First-principles data

When the gas-phase dissociative ionization e⁻ + S(NMe2)2 → S(NMe2)⁺ + NMe2 + 2 e⁻ is calculated with ωB97M-V//ωB97X-D3(BJ) (remark: not checked against measurements), the 0 K thermochemical threshold energy is 9.77 eV.

When 2H-MoS2 (P63/mmc) with Zr on 12.5% of the Mo sites (2.3×10²¹ cm⁻³) (bulk layered crystal, periodic array of neutral dopants, at the undoped r2SCAN+rVV10 lattice, no spin-orbit coupling) is calculated with HSE06 on r2SCAN+rVV10 geometries (remark: not checked against measurements; its carriers are neither clearly free nor bound), the doping-induced shift of the lowest level of the split conduction band edge is 0.053 eV, the spectral weight of the lowest level of the split conduction band edge is 40 %, the energy shift on doping of the second-lowest component of the split conduction band minimum is 0.116 eV, the spectral weight carried by the second-lowest level arising from the conduction-band-edge splitting is 27 %, the shift ΔE of the third-lowest CBM-derived level upon doping is 0.219 eV and the spectral weight of the third-lowest level of the split bottom of the conduction band is 18 %.

We ran r2SCAN+rVV10 on a free-standing (011̄1) La₂O₃ slab (hexagonal, P-3m1) comprising 6 cation layers (indexed using lattice parameters 3.9, 3.9 and 6.1 Å, 2×1 simulation cell, 3 NH₃ per 55 Å² added to each of the two surfaces) (remark: not checked against measurements; some molecules are loosely bound and turn easily; sensitive to the arrangement of H) and found that its magnitude of the vacuum-level step across the film is 0.00 eV and its ionization energy shift with respect to the bare film (referenced to the bulk band edge, average of both faces) is -0.81 eV.

When an extra Ge atom in amorphous Ta4N (relaxed from the largest voids, mean over sites) is calculated with r2SCAN meta-GGA (remark: this method missed its lab check; a learned potential made the glass; other atoms move most in some hops; single hops understate the barrier to diffusion), the Em of the easiest single hop is 2.12 eV and the solution energy at the easiest hop's saddle against bulk Ge is 1.03 eV.